Simulation summary

Compound & Symmetry & Method & Formation enthalpy [eV atom⁻¹] & measured \\
\hline
Ca5Ti3F16 & R-3m & DFT-r2SCAN & -3.85 & - \\
scandium(III) bromide & #148 & r2SCAN+D4 & -1.97 & formation enthalpy -743.1 kJ/mol (298 K) \\